First-principles data

r²SCAN gives the barium palladium silicide BaPdSi2 (Cmcm) a real relative permittivity (n² − k²) at 633 nm of -1.3 and an imaginary part of the dielectric function at 633 nm of 10.